{"formula": "Al₂InNP₂", "sg": "Imm2", "case": "neutral vacant phosphorus site (Va_P), supercell of 30 atoms", "xc": "r2SCAN", "average nearest-neighbor outward relaxation at the defect site [Å]": -0.128, "largest displacement of a host atom [Å]": 0.405}